Computed values

Q: What does r2SCAN give for Y$_2$V$_2$O$_7$ (Fd-3m, #227)?
A: The volume is 11.4 Å3/atom.

Task: estimate the N12-SX result for W$_3$Se$_2$Te$_4$ (P-6m2, #187) ((0001) biaxial strain, ε = +2%).
Answer: calculated direct gap E$_g$,dir 0.440 eV